Relaxed structures from a DFT study of Zn on Si's site near the interface of amorphous SiO2 on amorphous InGaZnO4 (model 2)

They can include metastable forms and reference structures, such as a clean host or a free molecule. Learned potentials proposed many of the starting structures, and made any amorphous part.

A periodic cell (Ga20In20O150Si34Zn21), relaxed in r2SCAN:
245
Lattice="11 0 0 0 11 0 0 0 26.7144" pbc="T T T"
In 0.001 9.117 0.055
In 8.45 5.993 0.197
O 3.484 9.093 0.154
Zn 9.08 1.213 0.281
O 4.292 3.38 0.262
Zn 10.888 3.588 0.562
O 7.335 1.834 0.713
O 6.737 7.207 0.789
O 6.881 9.778 0.819
O 6.937 4.537 1.047
Ga 2.61 10.584 1.089
O 9.815 10.603 1.092
Zn 6.079 0.529 1.152
Zn 2.677 7.581 1.234
O 9.696 7.853 1.249
Zn 2.757 2.626 1.582
O 3.902 6.164 1.648
O 4.35 0.077 1.771
O 1.46 9.289 1.844
O 9.811 2.55 1.932
O 1.236 4.08 1.96
O 1.809 0.99 2.131
O 9.241 5.371 2.13
In 5.822 6.136 2.295
In 8.399 9.22 2.306
Zn 10.706 6.688 2.407
Zn 10.693 0.728 2.457
In 7.908 3.319 2.5
O 1.513 6.91 2.894
O 3.498 3.239 3.237
In 2.799 5.229 3.183
O 7.537 7.54 3.439
Ga 4.659 10.213 3.409
O 6.667 1.945 3.493
In 0.05 3.561 3.595
Ga 1.682 8.646 3.636
O 9.03 10.81 3.572
O 6.828 4.974 3.75
O 3.578 8.749 3.681
O 6.47 10.121 3.732
Ga 8.55 5.921 3.861
Zn 4.912 2.352 4.141
O 0.246 1.605 4.208
Zn 2.062 0.94 4.263
O 9.217 4.038 4.411
O 4.444 6.155 4.383
O 3.971 0.548 4.516
Ga 7.421 0.586 4.517
O 10.105 6.75 4.46
O 0.972 10.047 4.644
O 1.544 4.641 5.048
Zn 10.202 0.077 5.145
Zn 6.936 8.53 5.067
Ga 5.762 5.13 5.345
Ga 3.774 7.645 5.379
O 1.843 7.777 5.524
O 8.743 1.269 5.71
O 4.642 3.589 5.704
O 5.085 8.94 5.928
Ga 2.78 3.621 6.081
In 0.306 6.294 6.1
O 8.31 9.51 6.079
O 6.272 0.906 6.248
O 2.354 1.807 6.213
O 6.663 6.691 6.163
In 9.092 3.244 6.391
O 7.103 4.196 6.427
Ga 1.152 9.448 6.467
In 4.419 10.95 6.514
O 0.033 10.95 6.935
O 3.993 6.644 7.008
O 9.596 5.293 7.146
Zn 7.933 0.367 7.34
Zn 6.173 2.68 7.254
Ga 7.774 5.762 7.343
O 2.74 9.877 7.274
Ga 0.93 1.478 7.401
O 10.911 8.306 7.441
O 10.896 2.987 7.459
Zn 5.568 7.718 7.495
Ga 9.08 8.796 7.552
O 2.819 4.083 7.862
O 8.047 2.26 8.134
O 1.1 6.081 8.183
Ga 2.996 5.917 8.341
O 8.234 7.378 8.366
O 4.465 0.605 8.569
Zn 0.009 4.504 8.671
Zn 3.383 2.487 8.829
O 8.418 10.088 8.775
O 5.429 3.048 8.998
O 5.44 8.747 9.036
O 1.713 1.418 9.072
O 7.212 5.224 9.087
Ga 0.685 7.8 9.223
In 3.551 9.71 9.191
O 2.599 7.74 9.554
Ga 8.62 2.686 9.818
O 4.173 5.726 9.803
Ga 8.737 6.16 9.831
Ga 5.67 4.633 9.925
O 0.536 9.567 10.023
Zn 9.861 10.55 10.023
O 9.984 1.488 10.145
O 9.506 4.367 10.168
O 10.352 7.059 10.243
In 7.058 8.931 10.287
In 5.295 1.319 10.427
Ga 0.717 1.978 10.494
O 3.714 2.637 10.816
O 1.054 3.796 10.828
O 7.372 2.137 11.107
Ga 3.699 7.068 11.121
O 3.507 10.595 11.072
O 7.893 7.109 11.187
O 6.113 10.601 11.309
O 8.746 9.729 11.519
Ga 2.754 3.903 11.641
In 1.576 10.105 11.745
O 5.917 4.723 11.757
Zn 10.59 4.645 11.931
O 5.304 7.848 11.856
O 0.919 1.097 12.086
O 2.989 5.67 12.229
In 9.666 7.934 12.258
O 2.712 8.257 12.284
In 7.641 0.378 12.45
Zn 6.939 3.374 12.683
In 6.692 6.402 12.777
In 4.404 9.624 12.764
O 10.781 6.281 12.857
Zn 1.477 7.014 13.154
O 0.29 9.066 13.283
O 2.623 3.383 13.406
O 6.185 1.825 13.49
O 10.347 3.451 13.636
O 8.083 4.72 13.555
O 8.159 7.584 13.834
O 2.424 10.486 13.808
O 8.97 0.705 13.884
In 0.969 2.082 13.886
O 5.602 10.469 14.195
In 3.477 5.042 14.262
O 5.274 6.204 14.409
Si 1.118 9.84 14.484
Si 9.178 4.086 14.606
Si 5.615 0.985 14.767
O 0.157 0.053 15.022
O 2.159 6.459 15.053
O 4.158 1.525 15.249
Si 9.514 10.972 15.184
Si 8.137 8.102 15.368
O 8.969 9.475 15.378
O 8.305 3.023 15.473
O 3.993 8.209 15.607
O 1.65 2.484 15.726
Si 5.28 7.227 15.705
O 1.403 8.869 15.736
O 9.843 5.015 15.781
O 6.562 8.171 15.771
Si 2.49 7.721 16.034
O 6.596 1.147 16.063
Si 3.169 2.405 16.158
O 3.893 3.973 16.173
O 9.177 0.78 16.533
Si 7.974 1.858 16.539
O 8.768 7.194 16.523
O 5.098 6.217 16.959
Si 9.365 5.824 17.11
Si 4.652 4.745 17.451
O 2.503 7.44 17.608
O 3.149 1.942 17.692
O 5.916 3.899 17.906
O 8.254 5.031 17.98
O 7.941 2.408 18.058
O 10.527 6.224 18.158
O 0.696 0.813 18.379
Si 7.383 3.821 18.6
O 3.623 4.832 18.663
Si 1.977 1.776 18.793
O 1.374 3.205 19.248
Si 2.545 7.897 19.162
O 9.751 9.827 19.223
O 2.935 9.45 19.348
Si 10.785 0.073 19.518
Si 10.809 6.582 19.723
O 1.112 7.526 19.786
O 2.813 1.054 19.985
O 3.639 7.056 19.987
O 7.317 3.876 20.212
Si 3.764 5.463 20.161
O 9.902 1.184 20.324
O 9.652 7.485 20.436
O 0.053 5.164 20.492
O 0.883 10.447 20.541
Si 2.481 10.547 20.468
Si 1.203 4.019 20.641
Si 9.217 9.044 20.592
O 5.201 5.224 20.781
O 2.584 4.787 21.021
O 7.627 9.094 20.973
Si 6.429 4.446 21.466
O 7.711 0.603 21.838
Si 9.333 0.66 21.761
O 0.933 2.891 21.762
O 9.763 10.046 21.808
O 3.095 10.291 21.91
Si 7.178 10.091 22.212
O 5.823 3.271 22.377
O 7.237 5.508 22.355
O 5.591 9.999 22.356
O 9.943 1.615 22.907
Si 4.249 10.654 22.965
O 4.462 1.225 23.166
Si 0.381 2.33 23.163
O 9.525 5 23.437
O 8.747 7.425 23.426
Si 8.18 5.902 23.608
Si 5.148 2.595 23.684
O 7.823 9.803 23.677
O 1.255 1.228 23.991
O 0.454 3.571 24.188
O 0.789 6.173 24.248
O 3.896 3.497 24.272
Si 8.844 8.744 24.366
O 3.798 10.009 24.372
Si 10.721 4.966 24.498
O 3.163 7.445 24.789
O 10.281 9.26 24.828
O 6.215 2.411 24.859
O 7.544 5.639 25.056
Si 1.936 6.523 25.341
Si 3.957 8.753 25.36
O 5.55 8.474 25.451
Si 1.108 1.291 25.616
Si 3.268 3.657 25.746
O 8.132 8.307 25.777
O 2.515 5.081 25.852
O 10.683 1.866 26.142
O 10.225 4.965 26.067
O 2.179 2.451 26.166
O 1.493 10.869 26.285
Zn 6.25 3.306 26.482
Si 6.722 8.498 26.539
O 1.255 7.312 26.581

A periodic cell (Ga20In20O150Si34Zn21), relaxed in r2SCAN:
245
Lattice="11 0 0 0 11 0 0 0 26.7144" pbc="T T T"
In 8.336 5.752 0.091
In 0.022 9.138 0.058
O 3.51 9.103 0.131
Zn 9.11 1.218 0.237
O 4.299 3.368 0.26
Zn 10.916 3.598 0.536
O 7.337 1.638 0.683
O 6.707 7.011 0.74
O 7.064 4.282 0.944
O 6.865 9.597 0.855
Zn 6.067 0.348 1.047
Ga 2.627 10.598 1.07
O 9.846 10.647 1.081
Zn 2.669 7.601 1.211
O 9.779 8.017 1.387
Zn 2.782 2.644 1.575
O 3.925 6.235 1.678
O 4.354 0.071 1.762
O 1.506 9.297 1.83
O 9.82 2.58 1.897
O 1.239 4.114 1.935
O 1.826 1.011 2.102
O 9.212 5.474 2.066
In 8.424 9.293 2.348
Zn 10.735 0.787 2.417
Zn 10.701 6.71 2.406
In 5.77 6.455 2.505
In 7.92 3.288 2.55
O 1.503 6.924 2.903
In 2.804 5.254 3.167
O 3.467 3.266 3.255
O 7.472 7.59 3.443
Ga 4.652 10.249 3.422
O 6.661 1.989 3.55
In 0.071 3.595 3.583
Ga 1.691 8.666 3.624
O 8.993 10.882 3.582
O 6.804 5.022 3.701
O 3.592 8.768 3.698
O 6.458 10.151 3.743
Ga 8.523 5.941 3.819
Zn 4.898 2.394 4.141
Zn 2.063 0.963 4.246
O 0.254 1.643 4.19
O 9.204 4.05 4.354
O 4.457 6.211 4.397
O 3.97 0.583 4.516
Ga 7.41 0.614 4.545
O 10.064 6.758 4.45
O 0.978 10.07 4.624
O 1.534 4.669 5.046
Zn 10.209 0.131 5.115
Zn 6.915 8.584 5.107
Ga 5.771 5.138 5.341
Ga 3.755 7.688 5.413
O 1.827 7.799 5.52
O 8.747 1.301 5.728
O 4.634 3.633 5.712
O 5.077 8.97 5.956
Ga 2.771 3.646 6.084
In 0.29 6.32 6.091
O 8.305 9.536 6.088
O 2.367 1.827 6.223
O 6.654 6.705 6.163
O 6.27 0.919 6.265
In 9.099 3.267 6.373
O 7.114 4.209 6.403
Ga 1.138 9.476 6.455
In 4.4 10.99 6.519
O 0.029 10.973 6.919
O 3.976 6.665 7.014
O 9.593 5.306 7.122
Zn 6.185 2.697 7.252
Ga 7.775 5.778 7.333
O 2.731 9.884 7.266
Zn 7.95 0.393 7.352
Ga 0.931 1.492 7.394
O 10.902 3.006 7.442
O 10.901 8.323 7.431
Zn 5.563 7.719 7.507
Ga 9.075 8.815 7.555
O 2.8 4.104 7.868
O 8.05 2.284 8.135
O 1.083 6.097 8.176
Ga 2.981 5.938 8.347
O 8.235 7.388 8.361
O 4.454 0.609 8.575
Zn 0.017 4.508 8.667
Zn 3.375 2.503 8.827
O 8.412 10.1 8.783
O 5.421 3.058 8.987
O 1.709 1.426 9.067
O 7.208 5.234 9.073
O 5.429 8.74 9.05
Ga 0.674 7.81 9.215
In 3.543 9.712 9.184
O 2.589 7.739 9.549
Ga 8.62 2.692 9.82
O 4.174 5.737 9.798
Ga 8.733 6.165 9.826
Ga 5.667 4.64 9.915
O 0.528 9.573 10.015
Zn 9.852 10.554 10.036
O 9.98 1.492 10.145
O 9.504 4.375 10.16
O 10.345 7.068 10.241
In 7.053 8.932 10.289
In 5.297 1.327 10.418
Ga 0.715 1.973 10.493
O 3.713 2.636 10.813
O 1.049 3.792 10.824
O 7.369 2.134 11.104
Ga 3.697 7.064 11.121
O 3.495 10.586 11.07
O 7.885 7.106 11.185
O 6.103 10.604 11.301
O 8.737 9.725 11.523
Ga 2.748 3.895 11.639
O 5.917 4.721 11.746
In 1.568 10.093 11.743
Zn 10.584 4.638 11.925
O 5.3 7.844 11.863
O 0.914 1.085 12.082
O 2.989 5.66 12.227
In 9.658 7.927 12.259
O 2.703 8.245 12.278
In 7.625 0.371 12.455
Zn 6.932 3.37 12.675
In 6.684 6.396 12.775
In 4.396 9.62 12.758
O 10.772 6.272 12.853
Zn 1.472 6.997 13.146
O 0.286 9.053 13.281
O 2.611 3.371 13.403
O 6.18 1.822 13.489
O 10.338 3.439 13.625
O 8.075 4.71 13.554
O 8.151 7.569 13.833
O 2.425 10.466 13.808
O 8.97 0.679 13.879
In 0.957 2.07 13.882
O 5.613 10.458 14.178
In 3.472 5.024 14.26
O 5.268 6.186 14.408
Si 1.118 9.821 14.483
Si 9.171 4.071 14.599
Si 5.613 0.971 14.76
O 0.157 0.034 15.019
O 2.151 6.44 15.044
O 4.152 1.499 15.238
Si 9.515 10.945 15.177
Si 8.129 8.082 15.368
O 8.97 9.449 15.378
O 8.305 2.999 15.462
O 3.985 8.189 15.613
O 1.642 2.459 15.723
Si 5.272 7.207 15.705
O 1.399 8.85 15.736
O 9.838 4.996 15.776
O 6.552 8.154 15.771
Si 2.481 7.697 16.032
O 6.593 1.128 16.055
Si 3.161 2.375 16.15
O 3.885 3.943 16.165
O 9.176 0.753 16.525
Si 7.976 1.832 16.525
O 8.75 7.167 16.523
O 5.086 6.192 16.956
Si 9.361 5.802 17.106
Si 4.652 4.712 17.437
O 2.489 7.397 17.603
O 3.143 1.891 17.679
O 5.927 3.871 17.867
O 7.949 2.375 18.045
O 8.263 5.002 17.987
O 10.527 6.213 18.146
O 0.685 0.766 18.375
Si 7.384 3.785 18.581
O 3.633 4.776 18.659
Si 1.971 1.725 18.78
O 1.372 3.16 19.222
Si 2.551 7.844 19.159
O 9.738 9.785 19.234
O 2.934 9.399 19.342
Si 10.777 0.028 19.519
Si 10.808 6.543 19.716
O 1.127 7.462 19.799
O 2.804 1.001 19.975
O 3.659 7.004 19.968
O 7.294 3.811 20.189
Si 3.756 5.409 20.156
O 9.9 1.138 20.334
O 9.661 7.446 20.442
O 0.026 5.108 20.463
O 0.878 10.392 20.533
Si 2.475 10.494 20.46
Si 1.185 3.975 20.611
Si 9.22 9.001 20.608
O 5.167 5.131 20.812
O 2.552 4.758 21
O 7.634 9.047 20.996
Si 6.444 4.402 21.455
O 0.924 2.841 21.727
Si 9.342 0.616 21.776
O 9.769 10.002 21.826
O 7.723 0.555 21.875
O 3.086 10.225 21.903
O 7.291 5.519 22.235
Si 7.183 10.043 22.235
O 5.594 9.98 22.339
O 5.926 3.254 22.45
O 9.951 1.582 22.915
Si 4.248 10.636 22.933
O 4.415 1.225 23.054
Si 0.392 2.302 23.142
O 9.552 4.967 23.378
O 8.791 7.388 23.41
Si 8.202 5.868 23.522
Si 5.149 2.53 23.672
O 7.798 9.727 23.71
O 1.274 1.208 23.969
O 0.483 3.557 24.151
O 0.8 6.16 24.232
O 3.937 3.482 24.265
Si 8.848 8.683 24.384
O 3.855 10.016 24.37
Si 10.736 4.947 24.452
O 3.156 7.459 24.765
O 10.261 9.252 24.85
O 6.14 2.184 24.878
O 7.494 5.552 24.922
Si 1.943 6.523 25.326
Si 3.984 8.742 25.345
O 5.567 8.402 25.448
Si 1.13 1.29 25.593
Si 3.291 3.655 25.731
O 2.545 5.085 25.832
O 8.158 8.166 25.789
O 10.211 4.932 26.014
O 10.701 1.869 26.111
O 2.19 2.457 26.132
O 1.508 10.869 26.265
Zn 6.236 3.083 26.491
Si 6.738 8.341 26.539
O 1.254 7.304 26.566

A periodic cell (Ga20In20O150Si34Zn21, charge -1, net moment 1 μB), relaxed in r2SCAN:
245
Lattice="11 0 0 0 11 0 0 0 26.7144" pbc="T T T"
In 0.032 9.088 0.041
In 8.512 5.963 0.185
O 3.474 9.05 0.153
Zn 9.132 1.152 0.314
O 4.285 3.361 0.266
Zn 10.946 3.548 0.532
O 7.389 1.734 0.78
O 6.772 7.134 0.827
O 6.945 9.706 0.858
O 6.981 4.429 0.963
Ga 2.636 10.59 1.059
O 9.889 10.561 1.147
Zn 6.121 0.441 1.189
Zn 2.657 7.556 1.243
O 9.736 7.791 1.199
Zn 2.84 2.733 1.56
O 3.802 6.05 1.641
O 4.374 0.02 1.758
O 1.457 9.326 1.83
O 9.879 2.525 1.903
O 1.893 1.063 2.014
O 1.235 4.121 1.972
In 5.739 5.808 2.006
O 9.242 5.312 2.117
In 8.529 9.224 2.316
Zn 10.922 0.754 2.35
Zn 10.733 6.623 2.379
In 7.966 3.269 2.465
O 1.525 6.934 2.892
In 2.748 5.237 3.287
O 3.375 3.18 3.403
Ga 4.617 10.237 3.433
O 6.681 2.027 3.544
O 7.752 7.674 3.533
In 0 3.579 3.571
Ga 1.598 8.669 3.619
O 8.955 10.892 3.605
O 6.779 5.08 3.686
Ga 8.534 5.959 3.804
O 3.481 8.827 3.751
O 6.422 10.162 3.752
Zn 2.265 1.417 4.091
O 0.357 1.626 4.185
Zn 4.964 2.443 4.212
O 9.152 3.981 4.379
O 4.344 6.183 4.446
O 10.172 6.596 4.423
O 3.992 0.621 4.51
Ga 7.376 0.615 4.532
O 0.591 9.831 4.643
Zn 10.21 0.161 5.064
O 1.535 4.662 5.118
Zn 6.926 8.596 5.056
Ga 5.755 5.226 5.311
Ga 3.728 7.704 5.409
O 1.809 7.801 5.565
O 8.772 1.272 5.71
O 4.681 3.683 5.779
O 5.049 9.009 5.944
Ga 2.824 3.708 6.144
In 0.311 6.297 6.111
O 6.639 6.749 6.171
O 8.217 9.582 6.173
O 6.261 0.969 6.25
O 2.46 1.882 6.293
In 9.086 3.276 6.391
O 7.129 4.257 6.39
Ga 1.074 9.462 6.448
In 4.357 0.035 6.502
O 0.028 0.04 6.862
O 3.959 6.747 7.066
Zn 6.153 2.767 7.229
O 9.586 5.329 7.166
Zn 7.898 0.383 7.347
Ga 7.757 5.8 7.336
O 2.665 9.938 7.259
Ga 0.965 1.528 7.369
O 10.907 3.025 7.442
Zn 5.564 7.796 7.49
O 10.861 8.371 7.492
Ga 9.034 8.837 7.592
O 2.799 4.16 7.928
O 8.056 2.283 8.117
O 1.071 6.135 8.209
Ga 2.977 5.994 8.383
O 8.202 7.403 8.391
O 4.449 0.615 8.57
Zn 0 4.536 8.655
Zn 3.36 2.525 8.838
O 8.385 10.12 8.838
O 5.42 3.075 8.997
O 1.691 1.44 9.072
O 7.204 5.233 9.087
O 5.41 8.76 9.076
Ga 0.649 7.834 9.236
In 3.52 9.731 9.162
O 2.569 7.772 9.588
Ga 8.612 2.71 9.8
O 4.173 5.772 9.834
Ga 8.718 6.176 9.834
Ga 5.654 4.656 9.923
O 0.502 9.588 10.06
Zn 9.837 10.578 10.062
O 9.964 1.514 10.183
O 9.502 4.388 10.169
O 10.328 7.081 10.269
In 7.039 8.952 10.306
In 5.295 1.346 10.399
Ga 0.707 1.993 10.498
O 3.704 2.641 10.833
O 1.05 3.805 10.857
O 7.364 2.159 11.099
Ga 3.696 7.097 11.146
O 3.489 10.595 11.063
O 7.878 7.121 11.201
O 6.096 10.636 11.327
O 8.727 9.742 11.561
Ga 2.755 3.913 11.652
O 5.902 4.741 11.763
In 1.572 10.114 11.76
Zn 10.585 4.666 11.924
O 5.304 7.87 11.889
O 0.911 1.105 12.092
O 2.981 5.685 12.247
In 9.656 7.942 12.267
O 2.713 8.273 12.318
In 7.643 0.412 12.447
Zn 6.927 3.389 12.669
In 6.68 6.413 12.786
In 4.413 9.663 12.751
O 10.771 6.29 12.876
Zn 1.467 7.026 13.161
O 0.288 9.067 13.309
O 2.623 3.394 13.424
O 6.2 1.841 13.508
O 10.343 3.461 13.639
O 8.073 4.726 13.558
O 2.417 10.507 13.825
O 8.972 0.727 13.892
In 0.966 2.095 13.884
O 8.151 7.582 13.853
O 5.599 10.479 14.213
In 3.47 5.055 14.271
O 5.271 6.206 14.432
Si 1.118 9.848 14.501
Si 9.172 4.095 14.602
Si 5.621 0.997 14.776
O 0.151 0.055 15.039
O 2.152 6.468 15.068
O 4.161 1.538 15.246
Si 9.51 10.984 15.187
Si 8.134 8.111 15.379
O 8.945 9.495 15.378
O 8.305 3.034 15.48
O 3.994 8.21 15.646
O 1.643 2.476 15.734
Si 5.277 7.225 15.73
O 9.836 5.03 15.774
O 6.562 8.162 15.805
O 1.412 8.884 15.759
O 6.593 1.161 16.08
Si 2.486 7.723 16.053
Si 3.163 2.4 16.159
O 3.88 3.971 16.187
O 9.175 0.788 16.541
Si 7.977 1.869 16.544
O 8.793 7.221 16.535
O 5.091 6.211 16.982
Si 9.366 5.835 17.104
Si 4.648 4.734 17.461
O 2.487 7.416 17.624
O 3.151 1.904 17.685
O 5.918 3.89 17.903
O 8.24 5.053 17.966
O 7.957 2.424 18.062
O 10.535 6.206 18.156
O 0.698 0.77 18.374
Si 7.387 3.834 18.595
O 3.628 4.801 18.682
Si 1.979 1.734 18.786
O 1.38 3.171 19.223
Si 2.542 7.86 19.181
O 9.755 9.777 19.216
O 2.929 9.413 19.363
Si 10.779 0.033 19.511
Si 10.807 6.546 19.726
O 1.113 7.483 19.812
O 2.811 1.013 19.982
O 3.64 7.019 20.001
O 7.329 3.896 20.203
Si 3.758 5.424 20.184
O 9.879 1.142 20.298
O 9.649 7.445 20.438
O 0.039 5.115 20.474
O 0.874 10.418 20.543
Si 2.472 10.512 20.481
Si 1.192 3.973 20.622
Si 9.213 9.004 20.59
O 5.183 5.176 20.823
O 2.562 4.75 21.022
O 7.623 9.047 20.964
Si 6.444 4.422 21.481
Si 9.308 0.628 21.74
O 0.912 2.825 21.715
O 7.689 0.557 21.809
O 9.751 10.017 21.798
O 3.075 10.238 21.924
Si 7.166 10.046 22.202
O 5.578 9.952 22.324
O 5.901 3.214 22.375
O 7.244 5.503 22.354
O 9.905 1.601 22.874
Si 4.25 10.621 22.955
O 4.442 1.2 23.088
Si 0.36 2.284 23.127
O 9.551 4.994 23.404
O 8.766 7.415 23.411
Si 8.206 5.89 23.599
Si 5.206 2.513 23.667
O 7.805 9.768 23.669
O 1.218 1.161 23.931
O 0.461 3.537 24.129
O 0.821 6.143 24.213
O 4.002 3.478 24.259
Si 8.838 8.723 24.371
O 3.854 9.987 24.382
Si 10.75 4.938 24.463
O 6.236 2.202 24.828
O 3.187 7.429 24.761
O 10.267 9.261 24.826
O 7.588 5.618 25.048
Si 1.967 6.493 25.312
Si 3.979 8.722 25.371
O 5.564 8.418 25.508
Si 1.129 1.252 25.565
Si 3.306 3.617 25.707
O 2.557 5.048 25.791
O 8.133 8.256 25.772
O 2.199 2.424 26.034
O 10.27 4.924 26.033
O 10.711 1.821 26.118
O 1.523 10.83 26.231
Zn 6.304 3.122 26.439
O 1.279 7.274 26.55
Si 6.751 8.435 26.585

A periodic cell (Ga20In20O150Si34Zn21, charge -2), relaxed in r2SCAN:
245
Lattice="11 0 0 0 11 0 0 0 26.7144" pbc="T T T"
In 10.998 9.087 0.025
O 3.479 9.084 0.125
In 8.47 5.961 0.235
Zn 9.069 1.166 0.297
O 4.237 3.291 0.291
Zn 10.922 3.535 0.546
O 7.342 1.812 0.749
O 6.748 7.195 0.743
O 6.866 9.764 0.826
O 6.939 4.552 1.051
Ga 2.593 10.584 1.064
O 9.835 10.553 1.054
Zn 6.07 0.527 1.168
Zn 2.691 7.568 1.238
O 9.69 7.794 1.199
Zn 2.812 2.631 1.655
O 3.927 6.162 1.67
O 4.34 0.048 1.757
O 1.47 9.263 1.82
O 9.825 2.532 1.922
O 1.253 4.081 1.946
O 1.807 0.99 2.073
O 9.282 5.324 2.158
In 5.861 6.139 2.288
In 8.437 9.219 2.272
Zn 10.745 0.711 2.406
Zn 10.718 6.677 2.402
In 7.907 3.297 2.469
O 1.519 6.894 2.92
In 2.814 5.225 3.203
O 3.442 3.237 3.386
O 7.538 7.525 3.408
Ga 4.646 10.21 3.401
O 6.671 1.957 3.508
In 0.046 3.555 3.564
Ga 1.693 8.645 3.619
O 8.999 10.775 3.565
O 3.584 8.732 3.682
O 6.444 10.116 3.743
O 6.838 4.97 3.767
Ga 8.568 5.903 3.863
Zn 2.078 0.952 4.19
O 0.28 1.627 4.217
Zn 4.933 2.364 4.186
O 9.248 4.053 4.442
O 4.448 6.154 4.42
O 3.963 0.552 4.497
Ga 7.453 0.572 4.476
O 10.088 6.785 4.481
O 1.008 10.044 4.626
Zn 6.928 8.539 5.034
Zn 10.225 0.135 5.097
O 1.541 4.649 5.094
Ga 5.781 5.134 5.36
Ga 3.773 7.648 5.392
O 1.847 7.776 5.547
O 8.72 1.284 5.692
O 4.687 3.605 5.79
O 5.066 8.95 5.943
Ga 2.809 3.606 6.066
In 0.324 6.287 6.077
O 8.243 9.509 6.122
O 6.677 6.705 6.181
O 6.229 0.92 6.268
O 2.422 1.789 6.284
In 9.091 3.219 6.392
Ga 1.15 9.462 6.447
O 7.137 4.213 6.454
In 4.376 10.986 6.498
O 0.035 10.946 6.936
O 3.998 6.668 7.045
Zn 6.158 2.691 7.239
O 9.62 5.303 7.179
Zn 7.906 0.364 7.296
O 2.729 9.882 7.289
Ga 0.946 1.461 7.396
Ga 7.791 5.771 7.351
O 10.892 2.96 7.482
Zn 5.582 7.749 7.486
O 10.915 8.314 7.457
Ga 9.092 8.809 7.541
O 2.794 4.072 7.869
O 8.065 2.246 8.148
O 1.117 6.1 8.213
Ga 3.005 5.885 8.335
O 8.256 7.395 8.394
O 4.46 0.601 8.591
Zn 0.009 4.518 8.615
Zn 3.373 2.472 8.82
O 8.434 10.103 8.784
O 5.439 3.055 9.013
O 1.696 1.401 9.097
O 7.216 5.25 9.111
O 5.45 8.724 9.07
Ga 0.696 7.804 9.219
In 3.569 9.71 9.184
O 2.607 7.77 9.6
Ga 8.633 2.7 9.801
O 4.154 5.709 9.828
Ga 8.756 6.17 9.834
Ga 5.672 4.638 9.923
O 0.538 9.562 10.05
Zn 9.895 10.574 9.984
O 9.972 1.5 10.23
O 9.52 4.38 10.177
In 7.114 8.959 10.239
O 10.377 7.06 10.273
In 5.314 1.334 10.406
Ga 0.719 1.986 10.508
O 3.706 2.61 10.833
O 1.066 3.79 10.883
O 7.386 2.166 11.115
Ga 3.69 7.08 11.121
O 3.523 10.583 11.083
O 7.91 7.13 11.195
O 6.143 10.613 11.309
O 8.781 9.746 11.516
Ga 2.781 3.9 11.643
O 5.908 4.734 11.771
In 1.595 10.105 11.753
Zn 10.602 4.669 11.918
O 5.295 7.833 11.881
O 0.93 1.092 12.101
O 2.98 5.678 12.238
In 9.684 7.947 12.248
O 2.718 8.264 12.327
In 7.706 0.414 12.394
Zn 6.933 3.382 12.68
In 4.443 9.632 12.741
In 6.699 6.418 12.765
O 10.773 6.284 12.893
Zn 1.474 7.016 13.152
O 0.29 9.075 13.305
O 2.664 3.39 13.425
O 6.219 1.813 13.496
O 10.354 3.443 13.646
O 8.082 4.718 13.575
O 8.164 7.594 13.844
O 2.421 10.512 13.83
O 8.953 0.686 13.917
In 1 2.094 13.878
In 3.502 5.067 14.246
O 5.578 10.458 14.227
O 5.298 6.215 14.429
Si 1.123 9.851 14.495
Si 9.186 4.077 14.607
Si 5.63 0.979 14.762
O 0.158 0.053 15.053
O 2.171 6.459 15.065
O 4.18 1.55 15.241
Si 9.52 10.962 15.206
Si 8.145 8.1 15.376
O 8.991 9.461 15.422
O 8.317 3.02 15.491
O 4.004 8.213 15.635
O 1.662 2.492 15.73
Si 5.295 7.239 15.719
O 1.416 8.875 15.748
O 9.857 5.002 15.787
O 6.573 8.187 15.794
Si 2.497 7.723 16.038
O 6.598 1.142 16.074
Si 3.187 2.424 16.143
O 3.909 3.992 16.172
Si 7.976 1.851 16.546
O 8.756 7.17 16.53
O 9.176 0.772 16.557
O 5.122 6.229 16.979
Si 9.375 5.81 17.11
Si 4.665 4.755 17.452
O 2.503 7.428 17.613
O 3.173 1.953 17.678
O 5.926 3.908 17.913
O 8.279 5.015 17.999
O 7.935 2.398 18.069
O 10.545 6.223 18.147
O 0.718 0.81 18.344
Si 7.39 3.815 18.613
O 3.631 4.838 18.661
Si 1.992 1.778 18.766
O 1.385 3.206 19.221
Si 2.55 7.893 19.162
O 9.773 9.81 19.178
O 2.942 9.447 19.333
Si 10.795 0.068 19.476
Si 10.818 6.577 19.714
O 1.116 7.527 19.789
O 2.826 1.053 19.957
O 3.638 7.054 19.995
O 7.322 3.87 20.222
Si 3.773 5.459 20.163
O 9.896 1.183 20.254
O 9.655 7.482 20.411
Si 2.489 10.551 20.45
O 0.065 5.156 20.475
O 0.891 10.454 20.509
Si 1.21 4.004 20.626
Si 9.221 9.043 20.554
O 5.216 5.231 20.769
O 7.63 9.09 20.923
O 2.59 4.773 21.012
Si 6.425 4.436 21.481
O 7.69 0.601 21.742
Si 9.311 0.672 21.693
O 0.931 2.859 21.72
O 9.764 10.064 21.749
O 3.103 10.292 21.885
Si 7.178 10.092 22.166
O 5.593 9.98 22.316
O 5.795 3.261 22.358
O 7.233 5.495 22.368
O 9.896 1.643 22.831
Si 4.26 10.642 22.951
Si 0.352 2.312 23.126
O 4.48 1.208 23.151
O 9.543 5.046 23.417
O 8.704 7.458 23.375
Si 8.188 5.926 23.61
O 7.856 9.846 23.617
Si 5.174 2.575 23.701
O 1.186 1.177 23.933
O 0.431 3.559 24.128
O 0.818 6.144 24.242
O 3.917 3.471 24.287
Si 8.848 8.765 24.334
O 3.794 9.972 24.334
Si 10.728 4.957 24.491
O 6.248 2.383 24.842
O 3.184 7.412 24.774
O 10.309 9.223 24.768
O 7.583 5.678 25.062
Si 1.962 6.488 25.345
Si 3.962 8.731 25.348
O 5.559 8.477 25.426
Si 1.073 1.254 25.573
O 8.13 8.382 25.742
Si 3.254 3.597 25.758
O 2.538 5.048 25.849
O 10.649 1.831 26.095
O 2.124 2.427 26.063
O 10.239 4.927 26.053
O 1.484 10.834 26.231
Zn 6.244 3.272 26.497
Si 6.729 8.504 26.525
O 1.276 7.284 26.571
